Calculations on an O atom (neighbours Zn at 1.92 Å (which has 4 O), Zn at 2.08 Å (4 O), In at 2.16 Å (5 O), In at 2.28 Å (5 O); 3.24 Å from the defect) at an O vacancy (charge +2; the missing O was bonded to 1 In, 1 Ga and 1 Zn; nearest metals In at 2.6 Å, Zn at 2.7 Å, Zn at 2.8 Å, Ga at 2.9 Å and In at 3.1 Å) in a-InGaZnO4 (cooling rate 270 K/ps) with DFT (r2SCAN) (remark: such values missed their lab check; a learned potential made the glass; includes a lasting rearrangement of the glass; the sign means little, as η is near 1) yield a C_Q (e²qQ/h) of ¹⁷O of 2.31 MHz and an asymmetry ηQ of the quadrupole coupling tensor of 0.89.